Calculated properties

Within MACE-MPA-0 (machine-learned potential), FeNi₂O₄ (Fd-3m) (biaxially strained by +1.5% in the (001) plane) is found to have an energy relative to the unstrained cell of 3.014 meV/atom and a mean in-plane stress, positive in tension of 3.071 GPa.
Within PET-MAD-S 1.6 (machine-learned potential), Ta₄Nb₄As₃P₅ (Pm) is found to have a formation energy of -0.93 eV per atom.
Within DFT-PBE, CoNi2TeO6 (R3) (+1.5% shear strain between [11-20] and [0001]) (remark: doubtful) is found to have an energy relative to the unstrained cell of 0.440 meV/atom.
Ba₃LaBi₂ (Immm) was studied in MACE-MPA-0 (machine-learned potential), where its lowest optical phonon at the zone centre (negative if imaginary) equals 36.32 cm⁻¹.